## Pd7Se2 (space group No. 14), Ga at infinite dilution
r2SCAN results
remark: it replaces Se
dissolution enthalpy under solute-saturated conditions: 0.24 eV
solute relaxation volume: -3.2 Å³ per solute atom

## HfTe3 (space group No. 11), Al at infinite dilution
r²SCAN+rVV10 results
remark: it replaces Hf
dissolution enthalpy under solute-saturated conditions: 1.34 eV
solute relaxation volume: 7.5 Å³ per solute atom

## α-MoSi2, Co at infinite dilution
r2SCAN results
remark: it replaces Mo
dissolution enthalpy under solute-saturated conditions: 1.89 eV
solute relaxation volume: -3.1 Å³ per solute atom
solute magnetic moment: 1.4 μB

## D022 TiAl3 (space group No. 139), Fe at infinite dilution
r2SCAN results
remark: it replaces Ti
dissolution enthalpy under solute-saturated conditions: 0.61 eV
solute relaxation volume: -6.1 Å³ per solute atom
solute magnetic moment: 2.4 μB